Calculated properties

When [Bi(C₂H₃N₃)₂(H₂O)₆]³⁺(aq) (square antiprismatic, singlet, ligand bound by 2 ring N, protonated at ring N ×2; ligand, in any protonation state: 1,2,4-triazole) is calculated with ωB97M-V/SMD//B3LYP-D4 with no outer waters, the intrinsic atomic orbital (IAO) charge of the Bi atom is 1.76 e, the mean intrinsic atomic orbital charge per 1,2,4-triazole ligand is 0.30 e, the IAO group charge averaged over the water ligands is 0.11 e and the max q_IAO(H) is 0.429 e. When [Bi(C₄H₃O₆)(H₂O)₃] in water (roughly octahedral, singlet, ligand bound by 1 alcohol O and 2 carboxyl O, protonated at alcohol O; ligand, in any protonation state: L-tartrate) is calculated with ωB97M-V/SMD//B3LYP-D4 with no outer waters, the intrinsic atomic orbital (IAO) charge of the Bi atom is 1.76 e, the IAO charge on the L-tartrate ligand is -2.08 e, the IAO group charge averaged over the water ligands is 0.10 e and the max q_IAO(H) is 0.430 e.